PdPt6Zn (No. 123) / r²SCAN (remark: metallic, and in good metals electrons carry most of the heat) / Pugh's ratio B/G 3.43 / longitudinal acoustic velocity 4.26 km/s / shear-wave speed cs 1.95 km/s / Debye sound velocity vD 2.20 km/s / Debye temperature 265 K / minimum lattice thermal conductivity 0.75 W m⁻¹ K⁻¹
Ru2ZrSi (No. 63) / r²SCAN / absorptive part of the interband relative permittivity at 3 eV 19 / absorptive part of the interband relative permittivity at 5 eV 12
NbRu3P2 (No. 26) / r²SCAN / unscreened Drude plasma energy 2.04 eV / smallest principal value of unscreened ħω_p 1.40 eV / solar-weighted absorptance of an optically thick sample 44 % / daylight transmission at 10 nm thickness 14 % / spectral width of the indefinite-permittivity range 0.00 eV / avg. Im ε_inter for λ from 800 to 2500 nm 31
LaMg3P3 (No. 194) / r²SCAN / 5d-projected electron count per La site in the occupied bands 2.0 / 4f-projected electron count per La site in the occupied bands 0.2 / occupied La 4f band center relative to the valence band maximum -1.14 eV / 3p-projected electron count per P site in the occupied bands 4.7 / occupied P 3p band center relative to the valence band maximum -1.64 eV
K5AuO2Br2 (No. 55) / r2SCAN+rVV10 shifted to the HSE06 gap / refractive index in the long-wavelength limit 1.74 / high-frequency dielectric constant 3.03 / n(589 nm) 1.78 / long-wavelength Δn 0.050 / optical birefringence at 589 nm 0.058 / Abbe value 28
MgPt3In5 (C2/c) / r²SCAN / minimum Pt–In interatomic distance 2.74 Å / minimum Mg–Pt interatomic distance 2.76 Å
Cs3PO4 (No. 62) / r²SCAN / 5p-projected electron count per Cs site in the occupied bands 5.9 / occupied Cs 5p band center relative to the valence band maximum -7.31 eV / 3p-projected electron count per P site in the occupied bands 1.1 / occupied P 3p band center relative to the valence band maximum -4.17 eV / 2p-projected electron count per O site in the occupied bands 5.2 / occupied O 2p band center relative to the valence band maximum -1.96 eV
SnSeS (No. 12) / r2SCAN+rVV10 shifted to the HSE06 gap / refractive index at 589 nm normal to the bc plane 2.90 / RI at 589 nm (along c) 3.09 / refractive index at 589 nm for light polarized along b 3.12
Ba2Ru2Ga5 (No. 123) / r²SCAN / minimum Ru–Ga interatomic distance 2.34 Å / minimum Ba–Ga interatomic distance 3.36 Å
Cs2SrNb6Cl18 (No. 148) / r2SCAN+rVV10 / E_f -1.91 eV/atom
Gd3MoO7 (No. 62) / r2SCAN+U / volume 13.5 Å3/atom
Y2Pd2Ga (Immm) / r²SCAN / unscreened Drude plasma energy 4.19 eV / smallest principal value of unscreened ħω_p 2.63 eV / lowest plasmon excitation energy 12.57 eV / plasmonic quality factor −ε1/ε2 at 633 nm 0.50 / solar-weighted absorptance of an optically thick sample 41 % / daylight transmission at 10 nm thickness 38 %